Calculated properties

r2SCAN meta-GGA gives the Ti-V-Tc compound TiVTc₂ (space group Fm3̄m) an interband part of Im ε(ω) at a photon energy of 0.5 eV of 26, an interband part of Im ε(ω) at a photon energy of 0.75 eV of 21, an interband part of Im ε(ω) at a photon energy of 1 eV of 29, an interband part of Im ε(ω) at a photon energy of 1.25 eV of 44, an interband part of Im ε(ω) at a photon energy of 1.5 eV of 36 and an interband part of Im ε(ω) at a photon energy of 2 eV of 28.